| Formula | Space group | Method | Remark | Magnetization M [Bohr magnetons per atom] |
|---|---|---|---|---|
| monoclinic Y4B | #10 | DFT (r2SCAN) | the magnetic order is undecided | 0.37 |
| InWN3 | Cmme | DFT (r2SCAN) | - | 0.00 |
| berlinite (AlPO4) | P3121 | DFT (r2SCAN) | - | 0.00 |
| cubic MoSi | #221 | DFT (r2SCAN) | the magnetic order is undecided | 0.09 |
| tetragonal ZnMn3O4 | #121 | r2SCAN+U | - | 0.00 |
| orthorhombic SiB2O5 | #36 | DFT (r2SCAN) | - | 0.00 |
| Y4CN2 | P4122 | r2SCAN+rVV10 | - | 0.03 |
| AlW3Mo2O12 | Cmmm | r2SCAN+U | - | 0.00 |
| orthorhombic BeAlO(PO4) | #62 | hybrid DFT (HSE06) | - | 0.00 |
| orthorhombic CoPd2Te2 | #72 | DFT (PBEsol) | - | 0.00 |
| rhombohedral Y2Fe3Ir | #166 | DFT (r2SCAN) | - | 1.12 |
| tetragonal CaY6Co7C7 | #131 | DFT (r2SCAN) | - | 0.00 |
| monoclinic Ca2PdZrO6 | #11 | DFT (r2SCAN) | - | 0.00 |
| tetragonal MnAlSi | #129 | DFT (r2SCAN) | - | 0.71 |
| orthorhombic BiCo2GaO5 | #29 | r2SCAN+U+rVV10 | - | 0.00 |
| triclinic V2P4S13 | #2 | r2SCAN+rVV10 | - | 0.00 |
| orthorhombic Pt2TiSiS6 | #36 | r2SCAN+rVV10 | - | 0.00 |
| tetragonal ordered Cd0.25Zn0.75O | #121 | DFT (r2SCAN) | - | 0.00 |
| tetragonal manganese disilicide | #139 | DFT (r2SCAN) | - | 0.00 |
| monoclinic Mg3TaO5 | #13 | DFT (r2SCAN) | - | 0.00 |
| Ru2O3(SO4) | P-1 | r2SCAN+rVV10 | - | 0.00 |
| orthorhombic Na3Mn2P3 | #63 | DFT (r2SCAN) | - | 0.00 |
| hexagonal arsenic(V) fluoride | #194 | DFT (r2SCAN) | - | 0.00 |
| monoclinic MgZn2Sb2As4 | #12 | r2SCAN+rVV10 | - | 0.00 |
| hexagonal BaInReO6 | #188 | r2SCANh | - | 0.00 |
| orthorhombic LaRh | #63 | DFT (r2SCAN) | - | 0.00 |
| YTa3N6 | C2/m | DFT (r2SCAN) | - | 0.00 |
| Gd5Si3B | P63/mcm | DFT (r2SCAN) | - | 2.52 |
| orthorhombic ZnFe2GeN4 | #17 | DFT (r2SCAN) | - | 0.00 |
| monoclinic BaZnPtTe3 | #11 | DFT (r2SCAN) | - | 0.00 |
| monoclinic Sc10Ti13N27 | #8 | DFT (r2SCAN) | - | 0.00 |
| tetragonal magnesium indium telluride | #121 | r2SCAN+rVV10 | - | 0.00 |